According to r2SCAN+D4, berndtite (SnS2) (P-3m1, No. 164) has a formation energy of -0.51 eV per atom. Experiment gives it a formation enthalpy of -167 kJ/mol (298 K).
According to r2SCAN, Ca3 Pd17 Sr4 (P-43m, No. 215) has a formation energy of -0.60 eV per atom.
At the r2SCAN+rVV10 level, Au1 Bi4 Te3 (R-3m, No. 166) shows a formation energy of -0.16 eV per atom.
At the r2SCANh level, Ga19 Ir1 O40 Sn5 (Cm, No. 8) shows a formation energy of -1.99 eV per atom.